Crystal, Symmetry, Case, Method, Remark, Result
Ga4Al2P5Sb, Cm, -1.6% biaxial strain in the (010) plane, MACE-MPA-0 (machine-learned potential), -, E_strained − E_unstrained 5.482 meV per atom; ⟨σ∥⟩ (tension positive) -2.494 GPa
Hf3S2Se3Te, P3m1, +1.2% biaxial strain in the (0001) plane, rev-vdW-DF2, -, E_strained − E_unstrained 2.526 meV per atom; ⟨σ∥⟩ (tension positive) 1.493 GPa
ordered PbSe0.5Te0.5, R-3m, -1% (0001) biaxial strain, PET-MAD-S 1.6 (machine-learned potential), -, E_strained − E_unstrained 1.033 meV per atom; ⟨σ∥⟩ (tension positive) -0.514 GPa
ZrSi2O6, C222, +1.5% (001) biaxial strain, DFT (PBE), -, E_strained − E_unstrained 2.213 meV per atom; ⟨σ∥⟩ (tension positive) 1.467 GPa
La2NiO4, Fmmm, applied [001]–[110] shear of +2.25%, MACE-MPA-0 (machine-learned potential), "doubtful: the cells may differ in a second way, such as a distortion that only some of them made, so their differences needn't come from the stated change", E_strained − E_unstrained -4.019 meV per atom
CsCl-type nickel monoaluminide, -, under uniaxial strain of -1.6% in the [001] direction, PET-OMat-S (machine-learned potential), -, E_strained − E_unstrained 0.923 meV per atom; uniaxial stress (tension positive) -1.638 GPa
ScSi2TaO8, I-4m2, +2% uniaxial strain along [001], MACE-MPA-0+D3(BJ) (machine-learned potential), -, E_strained − E_unstrained 4.852 meV per atom; uniaxial stress (tension positive) 7.235 GPa
NaSi2N3, Cmc21, -1.6% uniaxial strain along [010], DFT (PBEsol), -, E_strained − E_unstrained 2.495 meV per atom; uniaxial stress (tension positive) -4.592 GPa
Hg2Cd2SeSTe2, Pmm2, -0.5% biaxial strain in the (001) plane, DFT-LDA, -, E_strained − E_unstrained 0.240 meV per atom; ⟨σ∥⟩ (tension positive) -0.226 GPa
ZnS (zinc(II) sulfide), P63mc, "+3% biaxial strain parallel to (0001), zero out-of-plane strain", Stillinger-Weber (force field), -, E_strained − E_unstrained 16.73 meV per atom; ⟨σ∥⟩ (tension positive) 4.517 GPa
ordered TiSi0.75Ge0.25, P2/m, +1.2% (001) biaxial strain, PET-OMat-S (machine-learned potential), -, E_strained − E_unstrained 2.030 meV per atom; ⟨σ∥⟩ (tension positive) 1.726 GPa
W2MoS6, -, "atomically thin sheet, +2.4% in-plane uniaxial strain perpendicular to the shortest lattice vector, other dimensions fixed", GFN1-xTB (tight binding), -, E_strained − E_unstrained 5.357 meV per atom; uniaxial stress (tension positive) 2.304 N/m